{"compound": "Zr3Fe8Co", "space_group": "R3m", "method": "r²SCAN", "magnetisation [T]": 1.22, "spin polarisation at Fermi level [%]": -34}
{"compound": "C₁₆H₁₂FeO₂Se", "space_group": "P1̄, no. 2", "method": "HSE", "calculated band gap [eV]": 2.73}
{"compound": "WRh₅", "space_group": "Amm2, no. 38", "method": "r²SCAN", "interband ε2 (3 eV)": 26, "interband ε2 (5 eV)": 8.6}
{"compound": "Zr₂TiNi₂Pd₂As₄", "space_group": "Pm, no. 6", "method": "r²SCAN", "nearest neighbours (Ni–As) [Å]": 2.36, "nearest neighbours (Pd–As) [Å]": 2.50, "nearest neighbours (Ti–As) [Å]": 2.55, "nearest neighbours (Zr–As) [Å]": 2.73}
{"compound": "MgIn₅", "space_group": "Cmmm, no. 65", "method": "r²SCAN", "mean Bader basin volume (Mg) [Å³]": 8.9, "mean Bader basin volume (In) [Å³]": 28.2}
{"compound": "Ta2FePdSn2", "space_group": "I-42d", "method": "r²SCAN", "shear modulus [GPa]": 77.0, "Young's modulus [GPa]": 201, "Poisson ratio": 0.30, "density [g/cm³]": 11.3, "hydrostatic bulk modulus [GPa]": 171, "universal anisotropy index": 0.01}
{"compound": "Ce₃Pd₅Si", "space_group": "Imma, no. 74", "method": "r²SCAN", "energy of formation [eV per atom]": -0.87}
{"compound": "C16H14N8S2", "space_group": "P21/c", "method": "r2SCAN+rVV10", "mean Bader charge (C) [e]": 0.13, "mean Bader charge (H) [e]": 0.08, "mean Bader charge (N) [e]": -0.45, "mean Bader charge (S) [e]": 0.23}
{"compound": "W₂Pd₉Cu", "space_group": "P4/mmm, no. 123", "method": "r²SCAN", "energy of formation [eV per atom]": -0.01}
{"compound": "Pd(BF₄)F", "space_group": "C2/c, no. 15", "method": "r2SCAN+rVV10", "hole mass (at 2° from c) [m_e]": 8.0}
{"compound": "FrGaGe", "space_group": "P6̄m2, no. 187", "method": "HSE", "calculated band gap [eV]": 0.13}
{"compound": "Sc₄MgAgIn₂", "space_group": "R3̄m, no. 166", "method": "r²SCAN", "volume [Å³ per atom]": 21.8}
{"compound": "Mn₄ZnC₂P", "space_group": "P6̄m2, no. 187", "method": "r²SCAN", "net moment [μB per atom]": 0.09}
{"compound": "LaYCu₂Ga₂", "space_group": "P3̄m1, no. 164", "method": "r²SCAN", "width of hyperbolic range [eV]": 0.00, "mean interband ε2 from 800 to 2500 nm": 33}
{"compound": "HfCoAl₃", "space_group": "Pnma, no. 62", "method": "r²SCAN", "wavelength (dip in reflectance) [nm]": 560, "reflectance (dip in reflectance) [%]": 44}
{"compound": "Y2Ni3PtAs4", "space_group": "P-4m2", "method": "r²SCAN", "unscreened plasma energy of free electrons [eV]": 3.98, "least unscreened plasma energy over polarisations [eV]": 3.41, "lowest plasmon [eV]": 17.75, "sunlight absorbed by an opaque piece [%]": 44, "daylight through a 10 nm film [%]": 27, "width of hyperbolic range [eV]": 0.00}